[r²SCAN+rVV10] a-SiO₂ (4.1 F/nm²), surface Si atom (bonded to F and 3 O, and to N of the adsorbate; 1.4 Å below the adsorbate-free surface's top heavy atom) beside intact adsorbed NH3, adsorption density 0.69 nm⁻² (remark: one small patch, and a learned potential made the glass; the surface is metastable, as it has a lower form): interatomic distance between bonded Si and F atoms = 1.60 Å, shortest Si–O bond = 1.66 Å, longest Si–O bond length = 1.68 Å, length of the Si-N bond to the adsorbed species = 2.03 Å